Simulation summary

Mg$_3$WN$_4$ in Pmn2$_1$ by phonons at Γ and the response to a field (r²SCAN) → static permittivity, as AMSET was given it 8.8, polar phonon's effective energy 82 meV